Computed values

Calculations on a N–Ti defect pair (N_O–Ti_Zr) in monoclinic zirconium dioxide (P21/c, no. 14) (charge 0, spin 1/2, on the O site with 3 Zr at a mean 2.09 Å, about C1 symmetry, nucleus: Zr with 6 O at 2.03 to 2.28 Å and 1 N at 2.24 Å, 2.24 Å from the atom with the most spin) with r²SCAN on HSE06 geometries (remark: this charge is never the stable one) yield a net spin within the atom's Voronoi cell of -0.009 electrons.
With PBEsol, we obtain for indium cluster (n = 6) on a bare TaN(100) substrate in the distorted cubic phase (most stable configuration found, no reaction with the surface) (remark: the same calculation in r2SCAN+rVV10 missed its lab check; a soft, vacancy-free slab, unlike the real crystal) an E_b = [n E_adatom/slab − E_cluster/slab − (n − 1) E_slab]/n of 0.34 eV, a binding energy of one atom to the rest of the adsorbed cluster, relative to an isolated adatom (positive if bound) of 0.54 eV, an E_bind per atom, free-atom reference (positive = stable) of 2.77 eV, an energy required to break up into separate 4- and 2-atom clusters on the surface of 0.40 eV and an energy required to break up into separate 3- and 3-atom clusters on the surface of 0.49 eV.
With rev-vdW-DF2, we obtain for SiF3 adsorbed on Pt(111) a net Bader charge of the adsorbate of 0.47 e, a work function change upon adsorption at one adsorbate per 1.29 nm² of 0.40 eV and a maximum harmonic vibrational wavenumber of the adsorbate of 889 cm^-1.
With HSE06, we obtain for a Sr substitutional on Ca (Sr_Ca) in CaF2 (calcium fluoride) (Fm-3m, no. 225) (remark: this charge state isn't settled) a d_min(Sr–F), q = +1 of 2.39 angstrom and an off-centre displacement of the Sr atom at charge +1 of 0.06 angstrom.
With binary-encounter-Bethe (BEB) theory on G0W0 levels//ωB97X-D3(BJ), we obtain for gaseous BHI2 (name: diiodoborane) (remark: this method missed its lab check) a σ_max (total electron-impact ionization) of 13.3 Å².
Calculations on gaseous ScCl2Br (name: bromodichloroscandium) with binary-encounter-Bethe (BEB) theory on G0W0 levels//ωB97X-D3(BJ) (remark: not checked against measurements) yield a total ionisation cross section σ_ion for 100 eV electrons of 13.7 Å², a total ionisation cross section σ_ion for 200 eV electrons of 10.5 Å², a total ionisation cross section σ_ion for 500 eV electrons of 5.99 Å² and a total ionisation cross section σ_ion for 1000 eV electrons of 3.59 Å².
With rev-vdW-DF2, we obtain for solid Hf(C5H15N2Si)3Cl (C5H15N2Si has SMILES CN(C)[N-][Si](C)(C)C) (molecular crystal, space group P21/c, 4 formula units per primitive cell, hypothetical packing copied from the Zr analogue) a mean distance between bonded hafnium and chlorine atoms of 2.474 angstrom, a mean distance between bonded hafnium and nitrogen atoms of 2.186 angstrom, a shortest non-bonded Cl...H distance between molecules of 2.54 angstrom, a closest intermolecular H···H contact of 2.15 angstrom and a shortest non-bonded C...H distance between molecules of 2.82 angstrom.
Calculations on Ru(CO)4 adsorbed on Ru(0001) precovered with 9.8 H per nm² (1.02 nm² cell) with RPBE//rev-vdW-DF2 (remark: the same calculation in rev-vdW-DF2 missed its lab check on clean surfaces; a ligand is bound by another atom than usual; it may split as it lands; an adsorbed state may be short-lived) yield a coverage-induced change in adsorption energy from the clean surface (positive if weaker) of 0.36 eV.